Simulation summary

Crystal & Space group & System & Method & Remark & Phonon thermal conductivity at 200 K [W m-1 K-1] & Phonon thermal conductivity at 400 K [W m-1 K-1] & Phonon thermal conductivity at 600 K [W m-1 K-1] \\
\hline
germanium (Ge) & - & substitutional bismuth dopant (BiGe), 1×10²⁰ cm⁻³ of defects in the +1 charge state, neglecting phonon-carrier scattering & PBEsol (partly with r2SCAN force constants) + T-matrix and Boltzmann transport & the same calculation in r2SCAN missed its lab check on dopants that give free carriers; the host's gap nearly or wholly closes in this functional & 43.9 & 24.3 & 16.6 \\
magnesia (MgO) & - & cobalt incorporated on the magnesium sublattice (CoMg), 1×10²⁰ cm⁻³ of defects in the +1 charge state, neglecting phonon-carrier scattering & r2SCAN + T-matrix and Boltzmann transport & this method missed its lab check on dopants that give free carriers; the defect's scattering is probably a little low & 73.0 & 34.9 & 22.4 \\
cubic boron nitride & - & sodium incorporated on the boron sublattice (NaB), defect density 1e20 cm-3, +1 charge state, 3 unpaired spins, electron-phonon scattering not included & r2SCAN + T-matrix and Boltzmann transport & this method missed its lab check on dopants that give free carriers; the defect's scattering is probably a little low; leaves out scattering by the defect's spin or reorientation & 480 & 293 & 245 \\
cubic BAs & F-43m & N on As's site, charge -1, 1 unpaired electron, N relaxed off the site, no free-carrier scattering, 1e20 defects/cm³ & r2SCAN + T-matrix and Boltzmann transport & this method missed its lab check on dopants that give free carriers; leaves out scattering by the defect's spin or reorientation & 193 & 119 & 95.4 \\